{"formula": "trigonal Cd3SSeTe", "sg": "P3m1", "xc": "PBE", "cell length a [Å]": 4.417, "unit-cell parameter c [Å]": 10.85, "D_calc [g cm⁻³]": 5.216, "average distance from each atom to its closest neighbor [Å]": 2.659, "shortest interatomic distance [Å]": 2.560}